{"formula": "BaSrCl4", "sg": "P4/mmm", "xc": "LDA", "calculated band-gap energy [eV]": 5.28}